DFT results

Formula & Functional & Shortest distance across [Å] & Interface dipole [eV] \\
\hline
P-6m2 TaN (10-10)/P4$_2$/mnm GeO$_2$ (100) interface & r²SCAN+rVV10 & 2.05 & -1.26 \\
P6$_3$/mmc WB$_2$ (0001)/P-6m2 GaSe (0001) interface & r²SCAN+rVV10 & 2.60 & 0.40 \\